Computed values

* rock-salt MgSe in Fm-3m, Sb substituting for Mg, 1 in 27: BEEF-vdW (remark: doubtful) total spin magnetic moment of the cell 0.499 μ_B, highest spin moment of any atom 0.092 μ_B
* rhombohedral CaPS3 in R-3: HSE06+D3(BJ) calculated largest eigenvalue gap in the neighborhood of the Fermi level 3.763 eV, calculated E_LUMO − E_HOMO 3.763 eV
* monoclinic Pb2Sn4S4TeSe in Cm: r²SCAN average distance from Pb to its 6 nearest neighbors 3.084 Å
* Be2HgZn3Te6 in Cm: DD-RSH-CAM calculated largest eigenvalue gap in the neighborhood of the Fermi level 2.230 eV, calculated E_LUMO − E_HOMO 2.230 eV
* WRh2 in Pnma, (010) surface, 4.3 Å film: GGA-PBEsol calculated E_g 0.00 eV
* Ba2GaAsP in Pmmn, (100) surface, 4.3 Å film: GGA-PBEsol surface formation energy 0.57 J m⁻²
* tetragonal Y2MnNi4P3 in P-4m2, iron incorporated on the manganese sublattice, substitution level 1/4: SevenNet-0 (machine-learned potential) substitution energy 0.12 eV
* ZnMoF6 in R-3, (11-20) surface, 10.4 Å film: r²SCAN (remark: doubtful: the gap is so narrow that the bands may be crossed or inverted) calculated E_g 0.05 eV
* trigonal Hf6VSb2 in P31m, neutral antisite vanadium on the antimony sublattice, 27-atom supercell, elemental reference states: GGA-PBEsol E_form 2.96 eV
* monoclinic In4Ga2Te3Se3 in Cm, free-standing 2D crystal, 2L: HISS calculated smallest direct gap 1.813 eV
* Na2AgP in Cmcm: PBEsol+D3(BJ) calculated largest eigenvalue gap in the neighborhood of the Fermi level 0.655 eV, calculated E_LUMO − E_HOMO 0.655 eV
* Hf2NbTe6, neutral Te vacancy (next to 3 Hf) in a sheet, 27-atom cell, from the pure elements: DFT-LDA (remark: doubtful: it includes the strain energy of another functional's geometry) E_form 2.23 eV
* orthorhombic TaRhSi in Pnma: r²SCAN (remark: doubtful: the average over energy may be far from the value at the Fermi level itself, and can even change the other way) density of states N(E) averaged over approximately E_F ± 0.4 eV 0.298 states/eV per atom
* monoclinic ZrSn2SSe5 in Cm, nitrogen incorporated on the sulfur sublattice, x_N = 25%: HSE06+D3(BJ) (remark: doubtful: the k-mesh, or the interpolation on it, may be too coarse) calculated largest eigenvalue gap in the neighborhood of the Fermi level 0.506 eV
* hexagonal La3Pd2CuAl3 (10-10) in P-62m, 12.5 Å thin film: BLYP (remark: doubtful: it includes the strain energy of another functional's geometry) surface formation energy 0.86 J m⁻²
* orthorhombic PtNiCu3 (010) in Imm2, 3.5 Å thin film: PBEsol+DMFT maximum long-time d-shell magnetic moment in the paramagnetic phase 0.705 μ_B, maximum instantaneous local moment of a d shell 1.026 μ_B, quasiparticle mass enhancement factor m*/m_b 2.122
* orthorhombic RuIr3Si2 in Pmc2_1, nickel incorporated on the silicon sublattice (10-fold site), x_Ni = 25%: mBEEF density of states N(E) averaged over approximately E_F ± 0.4 eV 0.735 states/eV per atom
* tetragonal Ag9Zn2Ga in P4/mmm, indium incorporated on the zinc sublattice, substitution level 1/4: r²SCAN-L density of states N(E) averaged over approximately E_F ± 0.4 eV 0.300 states/eV per atom
* monoclinic V2Pd5 (110) in C2/c, 8.7 Å thin film: HISS (remark: doubtful) electron work function 4.49 eV
* PtCoO2 in R-3m, Ni substituting for Co, 14.3% Ni: HSE density of states N(E) averaged over approximately E_F ± 0.4 eV 0.094 states/eV per atom, spin polarization ratio near the Fermi energy 3.18 %, total spin magnetic moment of the cell 2.02 μ_B, highest spin moment of any atom 1.684 μ_B
* monoclinic Ag4Al3GaS8 in C2: PET-OMAD-S (machine-learned potential) isotropic shear modulus μ (Hill approximation) 19.25 GPa, Young's modulus (Voigt–Reuss–Hill average) 52.95 GPa, highest zone-center phonon frequency of the computed cell 437.5 cm^-1, mixing enthalpy with respect to I-42d AgGaS2 and I-42d AgAlS2 0.514 meV atom⁻¹, ν_VRH 0.375, polycrystalline P-wave velocity 4.790 km/s
* delta-lithium metaaluminate: PBEsol+D3(BJ) calculated E_g 6.07 eV
* La4InTe3 in I4/mmm, Pb substituting for In, 1 in 4: r²SCAN density of states N(E) averaged over approximately E_F ± 0.4 eV 0.464 states/eV per atom
* cubic U4Re7Si6 in Im-3m, neutral missing uranium atom, supercell of 34 atoms: HSE density of states N(E) averaged over approximately E_F ± 0.4 eV 0.513 states/eV per atom
* monoclinic Sc5SnTe5 (100) in C2/m, 18.4 Å thin film: HSE (remark: doubtful: it includes the strain energy of another functional's geometry) surface formation energy 1.02 J m⁻²
* Mn3Co3Si2 in R3m, (11-20) surface, 3.9 Å film: PBEsol+DMFT calculated E_g 0.00 eV
* KNa2Sb, slab cut parallel to the (110) plane, thickness ~8 Å, Li replacing the outermost Na atoms: GGA-PBEsol average nearest-neighbor distance ⟨d_NN⟩ 3.087 Å, distance between the outermost atomic planes 5.747 Å, minimum distance d_min from a substitution site to any atom in the rest of the slab 3.011 Å
* MgRuO4, slab cut parallel to the (001) plane, t_film ≈ 8 Å, surface ∥ parent {101}_tet, Se replacing the outermost O: GGA-PBEsol electron work function 5.65 eV
* tetragonal Rb4SSe in P4/mmm, chlorine incorporated on the sulfur sublattice, x_Cl = 12.5%: ωB97X (remark: doubtful) total spin magnetic moment of the cell 1 μ_B
* A15 V3Ge in Pm-3n, Sn substituting for Ge, 1 in 8: GGA-PBEsol substitution energy 1.18 eV
* ScCuZrSe4 in Imma, Hf substituting for Sc, 1 in 4: OFR2 (remark: doubtful: it includes the strain energy of another functional's geometry) substitution energy 0.79 eV
* monoclinic TiMo3S7Se in Pm, neutral antisite sulfur on the molybdenum sublattice (next to 5 S and 1 Se), supercell of 24 atoms: GFN1-xTB (tight binding) (remark: doubtful: it relaxed to a cell whose proportions differ from the given one's by over 8%) density of states N(E) averaged over approximately E_F ± 0.4 eV 0.516 states/eV per atom